Computed values

compound, symmetry, case, functional, remark, result
wolframite-type scandium tantalate, P2/c, -, DFT (PBEsol), -, lowest optical phonon at the zone centre (negative if imaginary) 112.7 cm⁻¹
BaSrZr₂O₆, Fm-3m, -2.4% biaxial strain in the (001) plane, HSE06@PBE, -, calculated band gap 5.17 eV
CuAu-ordered Ga2AsSb, P-4m2, -, PET-OMAD-S+D3(BJ) (machine-learned potential), -, shear modulus (Hill average) 33.96 GPa; Young's modulus (Hill average) 86.13 GPa; elastic constant C11 112.0 GPa; elastic constant C12 25.93 GPa; elastic constant C13 47.60 GPa; elastic constant C33 90.78 GPa
MgCoO2, P3m1, -, DFT-LDA, not the ground state, largest spin moment on one atom 2.377 μB